Computed values

We ran DFT (r2SCAN) on the barium manganese ruthenium oxide BaMn2Ru4O11 (C2/c, no. 15) and found that its density is 6.78 g/cm³, its energy above competing phases is 24 meV/atom and its cohesive energy is 5.25 eV/atom.

When MoB3 (molybdenum triboride) (R-3m, no. 166) is calculated with DFT (r2SCAN), the density is 5.83 g/cm³, the energy above competing phases is 2 meV/atom, the cohesive energy is 6.39 eV/atom and the states at Fermi level is 0.11 per eV per atom.

We ran DFT (r2SCAN) on Na2ZnSiTe4 (I-4, no. 82) and found that its density is 4.11 g/cm³, its energy above competing phases is 34 meV/atom and its cohesive energy is 2.79 eV/atom.

When the ruthenium silicide Ru3Si (P4/mmm, no. 123) is calculated with DFT (r2SCAN), the density is 10.59 g/cm³, the energy above competing phases is 76 meV/atom, the cohesive energy is 6.14 eV/atom and the states at Fermi level is 0.61 per eV per atom.

We ran r2SCAN+rVV10 on the calcium lanthanum bismuth oxide Ca2LaBiO6 (Pc, no. 7) (no spin) and found that its density is 5.96 g/cm³ and its cohesive energy is 5.49 eV/atom.

When LaBi2O4Cl (P4/mmm, no. 123) is calculated with r2SCAN+rVV10, the density is 7.76 g/cm³, the energy above competing phases is -40 meV/atom and the cohesive energy is 5.00 eV/atom.

When La2Zr2O7 (lanthanum zirconate) (Fd-3m, no. 227) is calculated with DFT (r2SCAN), the density is 6.01 g/cm³, the energy above competing phases is -57 meV/atom and the cohesive energy is 7.36 eV/atom. Experiment gives it a density of 6.0941 g/cm³ (pyrochlore, ceramic, theoretical density from XRD cell, X-ray lattice parameter).

We ran DFT (r2SCAN) on the magnesium zinc selenide MgZn4Se5 (P3m1, no. 156) and found that its density is 4.82 g/cm³, its energy above competing phases is 14 meV/atom and its cohesive energy is 2.99 eV/atom.

We ran DFT (r2SCAN) on Rh3Sn (P63/mmc) and found that its density is 11.72 g/cm³, its energy above competing phases is 20 meV/atom, its cohesive energy is 5.13 eV/atom and its states at Fermi level is 0.79 per eV per atom.

When Fe4CoB2P (I4/mcm) is calculated with DFT (r2SCAN), the density is 7.35 g/cm³, the energy above competing phases is 59 meV/atom, the cohesive energy is 5.16 eV/atom and the states at Fermi level is 0.79 per eV per atom.

We ran optB86b-vdW on the bismuth selenide Bi3Se4 (R-3m, no. 166) and found that its density is 7.72 g/cm³, its energy above competing phases is 53 meV/atom and its states at Fermi level is 0.37 per eV per atom.

When CdGa4Sb4Se (R3m, no. 160) is calculated with rev-vdW-DF2, the density is 5.40 g/cm³ and the energy above competing phases is 5 meV/atom.

When the strontium gallium oxide Sr2Ga6O11 (Pnnm, no. 58) is calculated with DFT (r2SCAN), the density is 5.24 g/cm³, the energy above competing phases is 0 meV/atom and the cohesive energy is 5.09 eV/atom.

We ran r2SCAN+rVV10 on PbCuAsS3 (Pmn21, no. 31) and found that its density is 5.46 g/cm³, its energy above competing phases is 11 meV/atom and its cohesive energy is 3.65 eV/atom. In the lab, it shows a density of 5.38 g/cm³ (seligmannite, directly measured).

When Tm4BS3 (R-3m) is calculated with DFT (r2SCAN), the density is 8.27 g/cm³ and the states at Fermi level is 0.35 per eV per atom.

When BaAgTeF (P4/nmm, no. 129) is calculated with r2SCAN+rVV10, the density is 6.65 g/cm³, the energy above competing phases is -57 meV/atom and the cohesive energy is 4.41 eV/atom.